1. Nb2O2F3 (C2/c): r2SCAN shifted to the HSE06 gap computed absorption onset relative to the band gap 0.40 eV, photon energy hν at the 10 per micron onset of direct absorption 1.55 eV, ideal PCE at 0.5 μm absorber thickness (direct transitions only) 21.3 %
2. ZrNbAl₄ (F-43m): DFT (r2SCAN) interband ε_2 at 3 eV 21, interband ε_2 at 5 eV 12
3. Cu₂Si₂As₃P (C2): DFT (r2SCAN) nearest-neighbour Cu–P distance 2.24 Å, nearest-neighbour Si–P distance 2.26 Å, nearest-neighbour Cu–As distance 2.36 Å
4. MnPd8Ga2 (C2/m): DFT (r2SCAN) V_zz(Mn) -1.73 ×10²¹ V/m², asymmetry parameter η of the Mn EFG tensor 0.35, magnitude of the Mn quadrupole coupling constant 13.8 MHz, highest nuclear quadrupole resonance frequency of manganese 4.04 MHz, V_zz(Ga) -3.50 ×10²¹ V/m², asymmetry parameter η of the Ga EFG tensor 0.76
5. Li₂TlBiCl₆ (R-3): r2SCAN+rVV10 highest nuclear quadrupole resonance frequency of bismuth 8.86 MHz, V_zz(Cl) 7.90 ×10²¹ V/m², asymmetry parameter η of the Cl EFG tensor 0.21, magnitude of the Cl quadrupole coupling constant 15.6 MHz, highest nuclear quadrupole resonance frequency of chlorine 7.86 MHz
6. RbAgYCl₆ (C2): hybrid DFT (HSE06) largest unsigned sphere-projected magnetic moment among silver sites 0.43 Bohr magnetons, largest unsigned sphere-projected magnetic moment among chlorine sites 0.13 Bohr magnetons
7. ZnSiTeO₆ (P-31c): DFT (r2SCAN) stiffness coefficient c11 380 GPa, stiffness coefficient c12 163 GPa, stiffness coefficient c13 73.3 GPa, stiffness coefficient c33 207 GPa, stiffness coefficient c44 48.0 GPa, stiffness coefficient c15 -11.2 GPa
8. NbCoGe (F-43m): hybrid DFT (HSE06) computed band-gap energy 1.6 eV